First-principles data

Mg3ZnO4 (space group Pm-3m) by GGA-PBEsol → density 4.439 g/cm³, mean distance to the nearest neighbour 2.115 Å, lattice constant a 4.230 Å, mean distance from the Zn site to its 6 nearest neighbours 2.115 Å
Co2MgO3 (space group P3m1, #156) by GGA-PBE (remark: not the ground state) → density 4.463 g/cm³, mean distance to the nearest neighbour 1.962 Å, lattice constant a 3.240 Å, lattice constant c 7.783 Å, mean distance from the Co site to its 4 nearest neighbours 1.968 Å